compound  space group  case  theory  remark  result
zincblende SiGe  -  Re substitutional on Si (Re_Si), ordered phase of the alloy, minimum-energy defect configuration at each q  r2SCAN meta-GGA  not checked against measurements  elastic dipole P at charge -1, Fermi level at the valence band maximum, with Pij = P δij (positive for expansion of the host) 1.4 eV
monoclinic HfO₂  -  Nb–Sc complex (Nb_Hf–Sc_Hf), lowest-energy structure taken separately for each charge  HSE06 hybrid DFT  not checked against measurements  relaxation volume in charge state 0 -3.6 Å^3; strain derivative of the formation energy in charge state 0 under tensile biaxial strain in the (001) plane 75 meV/%; slope of defect formation energy vs. axial tensile strain, uniaxial stress in the [100] direction, q = 0 22 meV/%
intermediate in the aqueous cleavage of the Ge-Ge bond of GeH2(GeH3)-GeH3 (a cluster model of germanium) by OH⁻  -  1 further explicit water, etchant at 1 mol/L, direct path with no adduct; at this point: with the bond broken and a new group on the center  B3LYP-D4/C-PCM  -  Ge–Ge distance to the leaving group 4.177 Å; length of the new Ge-O bond 1.836 Å; entering group–reaction centre–leaving group bond angle 52 deg
TaN  P6̄m2  Sb substitutional on Ta (Sb_Ta)  r2SCAN meta-GGA  -  Sb Bader charge 0.85 e; local magnetic moment on Sb 0 μB; relaxation volume ΔV_rel 4.9 Å^3; closest Sb-N contact 2.38 Å; closest Sb-Ta contact 2.91 Å
antipolar orthorhombic (Pbca) ZrO2 with Ba on 6.25% of the cation sites and compensating vacancies on 3.12% of the O sites  -  clamped to the polar phase's (001) plane at 0% biaxial strain, in its own lowest orientation, one quasi-random Zr30Ba2O62 cell  r2SCAN+rVV10  -  mean net Bader charge of Ba 1.54 e; mean net Bader charge of Zr 2.68 e; mean net Bader charge of O -1.34 e
amorphous oxide of In and Zn in the atomic ratio 1:5  -  O atom (bonded to 4 Zn at 1.97 to 2.04 Å), sample 4, generated by quenching, no defect introduced  HSE06 on r2SCAN geometries  such values missed their lab check; a learned potential made the glass  C_Q(¹⁷O) 3.41 MHz
SiO₂  -  Si PKA, low-quartz structure, struck atom bound to 4 O, 0 K box of 180 atoms, launched with 35.7 eV of kinetic energy ca. 3° off the [101̄0] direction and 50° off a direct hit on a bonded atom, O lying 4.0 Å ahead at a lateral offset of 1.0 Å, one simulation  RPBE on r2SCAN geometries  not checked against measurements  stored defect energy after relaxation 6.49 eV
InAl₃P₄  P4̄3m  Cr interstitial defect (Crᵢ), ordered phase of the alloy  r2SCAN with HSE06 band edges  a lower state may be missing; such peaks were too low in GaN  PL band maximum ħω_max for radiative capture of a CBM electron in charge state +2 1.82 eV
wurtzite GaN  P63mc  Li on Ga's site next to Sn on Ga's site, charge -1, Cs symmetry, local vibrational mode: the 3rd highest of 9, mostly of atoms other than the defect's Li  PBEsol at r2SCAN's lattice  may lie within the host's longitudinal optical band  harmonic frequency 730 1/cm
gaseous MoCl5(py)  -  name: pentachloro(pyridine)molybdenum  ωB97X-D3(BJ)  -  Mo Hirshfeld charge 0.65 e; Hirshfeld q_min(Cl) -0.22 e; maximum Hirshfeld partial charge among the Cl atoms -0.14 e; Hirshfeld charge on the coordinated pyridine 0.22 e; Hirshfeld spin density on Mo 0.79; lowest Hirshfeld spin population on a single Cl atom -0.01
amorphous Ga-Zn oxide (Ga:Zn = 2:1)  -  O atom (bonded to 3 Ga and 1 Zn; to 2 Ga and 2 Zn without the defect; 2.72 Å from the defect) at an O vacancy holding one H (charge +1; as H on metal; the missing O was bonded to 2 Ga and 2 Zn; nearest metals Ga at 2.2 Å, Zn at 2.4 Å, Ga at 2.4 Å, Zn at 2.6 Å and Ga at 3.5 Å)  HSE06 on r2SCAN geometries  such values missed their lab check; a learned potential made the glass  C_Q(¹⁷O) -3.47 MHz
CH₃N(CH₃)CH₂CHN(CH₃)CH₃* → CH₃N(CH₃)CH₂CH* + N(CH₃)₂* on Co/Si-terminated CoSi₂(110)  -  -  r2SCAN+rVV10//rev-vdW-DF2  not checked against measurements  energy of reaction with all species adsorbed separately -1.00 eV
a-InGaZnO (In:Ga:Zn = 1:4:1)  -  O atom (bonded to 1 In and 2 Ga at 1.89 to 2.04 Å), sample 3, generated by quenching, no defect introduced  r2SCAN meta-GGA  such values missed their lab check; a learned potential made the glass  C_Q(¹⁷O) 6.14 MHz; quadrupolar asymmetry parameter ηQ 0.42
MgZnO2 (Pmc21) with Sn on 12.5% of the Mg sites (2.6×10²¹ cm⁻³)  -  ordered alloy, periodic array of neutral dopants, at the undoped r2SCAN lattice, no spin-orbit coupling  LAK on r2SCAN geometries  not checked against measurements; the host is distorted throughout the cell  Sn p level center in the CB above the VBM 5.46 eV; bottom of the Sn p level in the conduction band (above the valence band edge) 4.99 eV; maximum energy of the Sn p level in the conduction band, relative to the valence band maximum 6.54 eV; filling of the conduction-band Sn p level 0.0 %; share on Sn of the Sn p level in the conduction band 30 %
(111) face of silicon with one hydrogen atom chemisorbed on each outermost atom  -  band of the N-C stretch of CH2 bonded to C and N (mixed with the N-C stretch of CH3 bonded to N; 3 modes per cell) at the reacting site after the step Si-H* + Hf(NEtMe)4 → Si-Hf(NEtMe)3* + HNEtMe, lateral cell size 1.2 nm²  DFT (PBEsol)  not checked against measurements; the product may have lower forms  per-cell infrared absorption intensity for light polarized normal to the surface 3.6 km/mol
single aluminum adatom at a close-packed step of Ni(100)  -  -  r2SCAN+rVV10  this method missed its lab check on metal adatoms  ΔE_ads at the bottom of the step, from the free atom (negative for exothermic adsorption) -5.109 eV